Simulation summary

Formula & Space group & Functional & Result \\
\hline
CaPtGe$_2$ & Immm, No. 71 & r2SCAN & modulus of rigidity 46 GPa; Young modulus 119 GPa \\
KV3O7 & C2/m & r2SCAN & density 3.56 g/cm³; E$_{hull}$ (compound itself excluded from the hull) 5 meV per atom; atomisation energy per atom 5.76 eV atom⁻¹ \\
Fe$_2$Co$_4$GaSi & P4/mmm, No. 123 & r2SCAN & modulus of rigidity 115 GPa; Young modulus 292 GPa \\
cubic double perovskite Ba$_2$CaMoO$_6$ & - & r2SCAN & formation energy -2.9 eV atom⁻¹ \\